Simulation summary

[r2SCAN+rVV10] Sn2SSe (Pmn21): ΔH_f = -0.53 eV/atom
[PBE+D3(BJ)] CdZnAsBr (R3m): ΔH_f = -0.27 eV/atom
[PET-OMAD-S (machine-learned potential)] orthorhombic In2Al2P3Sb (Cmm2): ΔH_f = -0.26 eV/atom
[GGA-PBEsol] trigonal HgZn5Se3Te3 (P3m1): ΔH_f = -0.44 eV/atom
[PET-OMAD-S (machine-learned potential)] GeAs2STe3, ultrathin sheet: ΔH_f = -0.05 eV/atom
[GGA-PBEsol] rhombohedral Hf2CO (R-3m): ΔH_f = -1.86 eV/atom
[PET-OMat-S (machine-learned potential)] rhombohedral PdNi (R-3m): ΔH_f = 0.05 eV/atom
[rSCAN] rhombohedral TaMoB2 (R-3m) (remark: doubtful: it includes the strain energy of another functional's geometry): ΔH_f = -0.51 eV/atom